compound, case, functional, remark, result
an As vacancy near the interface of pseudomorphic In0.5Ga0.5As on InP(001), "9.6 Å into the In0.5Ga0.5As from interface 2, at a site bonded to 2 Ga + 2 In", DFT (r2SCAN), one site in one model; the defect moves or rebonds away from this site; not converged with the cell's size; the same calculation in HSE06 missed its lab check, "Hubbard U of the defect level, U_eff, with q = -2 as the middle charge state -0.12 eV"
H interstitial near the amorphous SiO2/monolayer MoS2 interface, "0.4 Å into monolayer MoS2 from interface 2, bonded to 1 O in charge state +1 and to 1 S in charge state -1", HISS, one site in one model; includes a wider rearrangement of the stack; the same calculation in HSE06 missed its lab check, "Hubbard U of the defect level, U_eff, with q = 0 as the middle charge state 0.03 eV"
oxygen interstitial close to the amorphous Al2O3/amorphous InGaZnO4 interface, "1.5 Å into the amorphous InGaZnO4 from interface 2, bonded to 1 In + 2 O at charge +2, bonded to 1 Al + 1 Ga + 1 In + 1 Zn at charge -2", hybrid DFT (HSE06), one site in one model; not converged with the cell's size; this method missed its lab check, "Hubbard U of the defect level, U_eff, with q = +1 as the middle charge state 0.96 eV"
interstitial O near the interface of amorphous HfO2 on amorphous In3GaZn2O8, "5.1 Å into the amorphous HfO2 from interface 1, bonded to 3 Hf + 1 O at charge +2, bonded to 3 Hf at charge -2", TASK, one site in one model; the defect moves or rebonds away from this site; a charge may be bound only by the small cell; the same calculation in HSE06 missed its lab check, "Hubbard U of the defect level, U_eff, with q = +1 as the middle charge state 0.16 eV; Hubbard U of the defect level, U_eff, with q = 0 as the middle charge state 1.67 eV"
nitrogen on the oxygen site near the interface of a-HfO2 on a-SiO2, "at a depth of 1.3 Å in amorphous HfO2 from interface 1, 3-fold coordinated by Hf", HISS, one site in one model; includes a wider rearrangement of the stack; not converged with the cell's size; the same calculation in HSE06 missed its lab check, "Hubbard U of the defect level, U_eff, with q = +1 as the middle charge state -0.70 eV; Hubbard U of the defect level, U_eff, with q = 0 as the middle charge state 0.24 eV"
a Ge vacancy near the interface of GeO2 on Ge(001), "3.5 Å into the Ge from interface 1, at a site bonded to 4 Ge", TASK, one site in one model; a nearby site is lower; a lower state of another sort isn't counted; not converged with the cell's size; the same calculation in HSE06 missed its lab check, "Hubbard U of the defect level, U_eff, with q = 0 as the middle charge state 0.16 eV; Hubbard U of the defect level, U_eff, with q = -1 as the middle charge state 0.53 eV; Hubbard U of the defect level, U_eff, with q = -2 as the middle charge state 0.48 eV"
N on O's site near the interface of amorphous HfO2 on amorphous InGa3Zn2O8, "1.5 Å into the amorphous InGa3Zn2O8 from interface 1, at a site bonded to 2 Ga + 1 Hf", TASK, one site in one model; includes a wider rearrangement of the stack; not converged with the cell's size; the same calculation in HSE06 missed its lab check, "Hubbard U of the defect level, U_eff, with q = 0 as the middle charge state -1.11 eV"
H_i in the interfacial region of Si2N2O on Si(001), "8.4 Å from interface 1 into the Si, q = +1: bonded to 2 Si, q = -1: bonded to 1 Si", DFT (r2SCAN), one site in one model; the same calculation in HSE06 missed its lab check, "Hubbard U of the defect level, U_eff, with q = 0 as the middle charge state -0.12 eV"
oxygen interstitial close to the amorphous Al2O3/amorphous InGaZn4O7 interface, "4.3 Å into the amorphous InGaZn4O7 from interface 1, bonded to 1 Ga + 1 In + 2 Zn at charge 0, bonded to 2 Al + 1 In + 1 Zn at charge -2", TASK, one site in one model; includes a wider rearrangement of the stack; the defect moves or rebonds away from this site; not converged with the cell's size; its depth differs with its charge; the same calculation in HSE06 missed its lab check, "Hubbard U of the defect level, U_eff, with q = -1 as the middle charge state -1.22 eV"
"O_i defect in amorphous In-Zn oxide, cation ratio In:Zn = 1:2", "at a site where it rests at charge 0 as a peroxide ion, with O bonded to Zn at 1.97 Å, Zn at 2.08 Å, and O bonded to In at 2.13 Å, In at 2.23 Å, Zn at 2.42 Å", HISS, "a learned potential made the glass; not checked against measurements, and a related check on crystals missed; a single hole may be bound too weakly; one site in one model; includes a lasting rearrangement of the glass", correlation energy U -1.06 eV
silicon vacancy (V_Si) in the vicinity of the Si(001)-Si4O5N2 interface, "depth 2.1 Å in Si (interface 1), site coordinated by 4 Si", HISS, one site in one model; a nearby site is lower; a lower state of another sort isn't counted; a broken-symmetry spin state; the same calculation in HSE06 missed its lab check, "Hubbard U of the defect level, U_eff, with q = +1 as the middle charge state 0.52 eV; Hubbard U of the defect level, U_eff, with q = 0 as the middle charge state 0.67 eV; Hubbard U of the defect level, U_eff, with q = -1 as the middle charge state 0.70 eV"
interstitial O near the interface of amorphous SiO2 on amorphous InGaZnO4, "4.7 Å into the amorphous InGaZnO4 from interface 1, bonded to 1 Ga + 1 In + 1 O at charge +2, bonded to 2 Ga + 2 In at charge -2", HISS, one site in one model; includes a wider rearrangement of the stack; the defect moves or rebonds away from this site; not converged with the cell's size; the same calculation in HSE06 missed its lab check, "Hubbard U of the defect level, U_eff, with q = -1 as the middle charge state -1.45 eV"